First-principles data

| formula | functional | remark | result |
|---|---|---|---|
| niobium-doped WSe$_2$ with a dopant concentration of 10^18.7 cm⁻³, grown at 650 °C and anion share 1 | Our DFT code (r²SCAN) | - | log10 hole carrier concentration (cm-3) 18.34; log₁₀ solid solubility (cm⁻³) 19.68; supersaturation expressed as a chemical potential difference -0.376 eV |
| GaAs, doped with 10^19.6 cm⁻³ Be, grown at 900 °C with anion share 0.62 and 10^−1 bar of hydrogen, annealed at 725 °C | VASP (PBEsol) | - | log10 hole carrier concentration (cm-3) 19.60; log₁₀ solid solubility (cm⁻³) 20.88; supersaturation expressed as a chemical potential difference -0.742 eV |
| InP doped to 10^18.3 cm⁻³ with zinc, grown at 950 °C in 10^−1 bar of hydrogen with the anion chemical potential a fraction 0.33 of the way from the anion-poor to the anion-rich limit, and subsequently annealed at 475 °C | VASP (PBEsol with hybrid band edges) | - | log10 hole carrier concentration (cm-3) 18.19; compensating charge density (log10 of the value in cm⁻³) 16.69; log₁₀ solid solubility (cm⁻³) 19.66; supersaturation expressed as a chemical potential difference -0.373 eV |
| beryllium-doped GaP with a dopant concentration of 10^18 cm⁻³, grown at 600 °C and anion share 0.7 | VASP (PBEsol) | - | log10 hole carrier concentration (cm-3) 17.91; log₁₀ solid solubility (cm⁻³) 19.29; supersaturation expressed as a chemical potential difference -0.453 eV |
| cadmium-doped GaSe with a dopant concentration of 10^17.45 cm⁻³, grown at 750 °C and anion share 1 | VASP (PBEsol with hybrid band edges) | - | log10 hole carrier concentration (cm-3) 16.45; compensating charge density (log10 of the value in cm⁻³) 16.71; log₁₀ solid solubility (cm⁻³) 17.33; supersaturation expressed as a chemical potential difference 0.0453 eV |
| GaP with 20% InP, doped with 10^17 cm⁻³ Mg, grown at 850 °C with anion share 1 and 10^−1 bar of hydrogen, annealed at 550 °C | VASP (PBEsol) | - | log10 hole carrier concentration (cm-3) 16.95; acceptor ionisation energy 0.0380 eV; compensating charge density (log10 of the value in cm⁻³) 15.81; supersaturation expressed as a chemical potential difference -0.164 eV |
| niobium-doped MoTe$_2$ with a dopant concentration of 10^19.3 cm⁻³, grown at 800 °C and anion share 1 | VASP (PBEsol) | - | log10 hole carrier concentration (cm-3) 19.11; acceptor ionisation energy 0.0592 eV; log₁₀ solid solubility (cm⁻³) 20.71; supersaturation expressed as a chemical potential difference -0.492 eV |
| 20% BP-alloyed BAs:Be (N_Be = 10^19.7 cm⁻³, T$_{growth}$ = 900 °C, anion share = 0.2) | HSE (25% exact exchange, 33% in cubic BN) defect energies in mass action | - | log10 hole carrier concentration (cm-3) 19.70; log₁₀ solid solubility (cm⁻³) 18.95; supersaturation expressed as a chemical potential difference 0.360 eV |
| aluminum-doped 4H-SiC with a doping concentration of 10^20.1 cm⁻³, grown at 1600 °C, an anion share of 1 and a hydrogen pressure of 10^0 bar | VASP (PBEsol with hybrid band edges) | hydrogen from H2 or its compound with the anion, whichever gives it the lower chemical potential | log10 hole carrier concentration (cm-3) 17.44; compensating charge density (log10 of the value in cm⁻³) 18.18; supersaturation expressed as a chemical potential difference 0.385 eV |
| SnSe, doped with 10^18.15 cm⁻³ Na, grown at 700 °C with anion share 1 and 10^−2.5 bar of hydrogen, annealed at 275 °C | Our DFT code (r²SCAN) | - | log10 hole carrier concentration (cm-3) 20.40; acceptor ionisation energy 0.00104 eV; compensating charge density (log10 of the value in cm⁻³) 15.57; supersaturation expressed as a chemical potential difference -0.594 eV |
| Si, doped with 10^20 cm⁻³ Ga, grown at 900 °C with 10^−2.5 bar of hydrogen, annealed at 400 °C | VASP (PBEsol with hybrid band edges) | - | log10 hole carrier concentration (cm-3) 20.00; log₁₀ solid solubility (cm⁻³) 19.47; supersaturation expressed as a chemical potential difference 0.253 eV |
| hexagonal 4H-SiC grown at T = 1950 °C (anion share 1) and doped to 10^17.5 cm⁻³ with aluminum and to 10^17.2 cm⁻³ with tin | Our DFT code (r²SCAN) | - | log10 hole carrier concentration (cm-3) 17.09; compensating charge density (log10 of the value in cm⁻³) 12.62; log₁₀ solid solubility (cm⁻³) 20.42; supersaturation expressed as a chemical potential difference 0.0458 eV |
| BAs, doped with 10^19 cm⁻³ Be, grown at 900 °C with anion share 0.5 | VASP (PBEsol with hybrid band edges) | - | log10 hole carrier concentration (cm-3) 19.00; acceptor ionisation energy 0.0474 eV; log₁₀ solid solubility (cm⁻³) 19.22; supersaturation expressed as a chemical potential difference -0.105 eV |
| 50% WSe$_2$-alloyed MoSe$_2$:As (N_As = 10^18 cm⁻³, T$_{growth}$ = 1100 °C, anion share = 0.1) | VASP (PBEsol) | - | log10 hole carrier concentration (cm-3) 17.74; acceptor ionisation energy 0.0842 eV; log₁₀ solid solubility (cm⁻³) 19.92; supersaturation expressed as a chemical potential difference -0.679 eV |
| niobium-doped WS$_2$ with a dopant concentration of 10^20 cm⁻³, grown at 900 °C and anion share 0.4 | VASP (PBEsol with hybrid band edges) | - | log10 hole carrier concentration (cm-3) 18.94; acceptor ionisation energy 0.186 eV; log₁₀ solid solubility (cm⁻³) 20.28; supersaturation expressed as a chemical potential difference -0.169 eV |
| CuInSe$_2$–5% CuGaSe$_2$ solid solution with 10^15 cm⁻³ Li doping, grown at 350 °C (Cu share 0.8, anion share 1) | HSE (33% exact exchange) defect energies with mass action | - | log10 hole carrier concentration (cm-3) 17.79; compensating charge density (log10 of the value in cm⁻³) 12.97; supersaturation expressed as a chemical potential difference -0.829 eV |
| cubic BN doped with beryllium to a concentration of 10^18.4 cm⁻³ and grown at 1700 °C, anion share 1 and a hydrogen pressure of 10^0 bar | Our DFT code (r²SCAN) | hydrogen from H2 or its compound with the anion, whichever gives it the lower chemical potential | log10 hole carrier concentration (cm-3) 17.72; supersaturation expressed as a chemical potential difference -1.08 eV |
| magnesium-doped GaAs with a dopant concentration of 10^20 cm⁻³, grown at 400 °C and anion share 0.65 | VASP (PBEsol with hybrid band edges) | - | log10 hole carrier concentration (cm-3) 17.71; acceptor ionisation energy 0.0203 eV; supersaturation expressed as a chemical potential difference 0.474 eV |
| niobium-doped MoSe$_2$ with a dopant concentration of 10^19.2 cm⁻³, grown at 1100 °C and anion share 0.7 | VASP (PBEsol) | - | log10 hole carrier concentration (cm-3) 18.74; acceptor ionisation energy 0.0840 eV; log₁₀ solid solubility (cm⁻³) 21.17; supersaturation expressed as a chemical potential difference -1.07 eV |
| beryllium-doped BP with a dopant concentration of 10^19.3 cm⁻³, grown at 1100 °C and anion share 1 | VASP (PBEsol with hybrid band edges) | - | log10 hole carrier concentration (cm-3) 19.29; compensating charge density (log10 of the value in cm⁻³) 17.56; supersaturation expressed as a chemical potential difference 0.552 eV |
| Si with 5% Ge, doped with 10^16.1 cm⁻³ Ga, grown at 700 °C | VASP (PBEsol with hybrid band edges) | - | log10 hole carrier concentration (cm-3) 16.10; log₁₀ solid solubility (cm⁻³) 19.01 |
| 30% WS$_2$-alloyed WSe$_2$:Nb (N_Nb = 10^20.68 cm⁻³, T$_{growth}$ = 950 °C, anion share = 0.7) | VASP (PBEsol) | - | log10 hole carrier concentration (cm-3) 20.68; acceptor ionisation energy 0.0881 eV; log₁₀ solid solubility (cm⁻³) 21.05; supersaturation expressed as a chemical potential difference -0.252 eV |
| sodium-doped SnS with a dopant concentration of 10^19.6 cm⁻³, grown at 550 °C and anion share 1 | Our DFT code (r²SCAN) | - | log10 hole carrier concentration (cm-3) 20.18; compensating charge density (log10 of the value in cm⁻³) 14.1; supersaturation expressed as a chemical potential difference -0.277 eV |
| MoS$_2$–WS$_2$ alloy (10% WS$_2$) doped with Ta to 10^20.7 cm⁻³, grown at 1100 °C, anion share 1 and a hydrogen partial pressure of 10^−2 bar, with a post-growth anneal at 500 °C | VASP (PBEsol) | hydrogen from H2 or its compound with the anion, whichever gives it the lower chemical potential | log10 hole carrier concentration (cm-3) 20.70; acceptor ionisation energy 0.0992 eV; log₁₀ solid solubility (cm⁻³) 20.72; supersaturation expressed as a chemical potential difference -0.0115 eV |
| 47% GaAs-alloyed InAs:Zn (N_Zn = 10^19.3 cm⁻³, T$_{growth}$ = 700 °C, anion share = 0.8) | VASP (PBEsol) | - | log10 hole carrier concentration (cm-3) 19.30; acceptor ionisation energy 0.0181 eV; log₁₀ solid solubility (cm⁻³) 20.59; supersaturation expressed as a chemical potential difference -0.574 eV |
| Ge_(1−x)Si_x (x = 10%) co-doped with 10^20.45 cm⁻³ Ga and 10^20 cm⁻³ Sb and grown at 900 °C | HSE (25% exact exchange in Si, 33% in Ge) defect energies with mass action | - | log10 hole carrier concentration (cm-3) 20.26; log₁₀ solid solubility (cm⁻³) 20.75 |
| GeSi:Ga (50% Si, N_Ga = 10^19.5 cm⁻³, T$_{growth}$ = 850 °C) | HSE (25% exact exchange in Si, 33% in Ge) defect energies with mass action | - | log10 hole carrier concentration (cm-3) 19.50; supersaturation expressed as a chemical potential difference -0.343 eV |
| GaAs, doped with 10^20.15 cm⁻³ Zn, grown at 700 °C with anion share 1 | VASP (PBEsol with hybrid band edges) | - | log10 hole carrier concentration (cm-3) 19.93; compensating charge density (log10 of the value in cm⁻³) 19.73; supersaturation expressed as a chemical potential difference 0.145 eV |
| tantalum-doped MoS$_2$ with a dopant concentration of 10^20.5 cm⁻³, grown at 1100 °C and anion share 0.9 | Our DFT code (r²SCAN) | - | log10 hole carrier concentration (cm-3) 20.50; log₁₀ solid solubility (cm⁻³) 20.84; supersaturation expressed as a chemical potential difference -0.252 eV |
| 900 °C-grown Ge with 10^20.45/cm³ Ga doping and 10^20/cm³ Sn co-doping | Our DFT code (r²SCAN) | - | log10 hole carrier concentration (cm-3) 20.45; log₁₀ solid solubility (cm⁻³) 20.94; supersaturation expressed as a chemical potential difference -0.377 eV |
| CuScO$_2$ doped to 10^19.3 cm⁻³ with calcium and prepared at a growth temperature of 700 °C, a copper share of 1 and an anion share of 0.6 | VASP (PBEsol with hybrid band edges) | - | log10 hole carrier concentration (cm-3) 17.53; supersaturation expressed as a chemical potential difference -0.112 eV |
| MoS$_2$–WS$_2$ alloy (50% WS$_2$) doped with Nb to 10^20.63 cm⁻³, grown at 900 °C, anion share 0.75 and a hydrogen partial pressure of 10^−3.5 bar, with a post-growth anneal at 425 °C | Our DFT code (r²SCAN) | hydrogen from H2 or its compound with the anion, whichever gives it the lower chemical potential | log10 hole carrier concentration (cm-3) 20.63; acceptor ionisation energy 0.104 eV; log₁₀ solid solubility (cm⁻³) 20.72; supersaturation expressed as a chemical potential difference -0.0594 eV |